{"formula": "amorphous ternary oxide containing indium and zinc in a mole ratio of 1 to 1", "case": "In atom (with a share of the trapped electrons; neighbours O at 2.18, 2.23, 2.25 and 2.60 Å; nearest metal In at 3.07 Å; 1.58 Å from the defect) at an O vacancy holding one H (charge -1; as H on metal; the missing O was bonded to 2 In and 1 Zn; nearest metals In at 1.6 Å, In at 1.8 Å, Zn at 2.3 Å, In at 3.2 Å and In at 3.3 Å)", "xc": "r²SCAN", "remark": "not checked against measurements; a learned potential made the glass; the structure isn't a minimum in HSE06; it may ionize in a larger cell; metals trap two of the electrons, and in HSE06 such forms are almost never as stable as charge +1; without the cell's charged background, about 0.2 eV higher per unit of positive charge; with the core hole its sign may differ", "ΔE_B(In 1s, initial state) with respect to the pristine-film In average [eV]": 0.32, "initial-state In 1s core-level binding energy shift relative to the same atom in the defect-free structure [eV]": 0.30}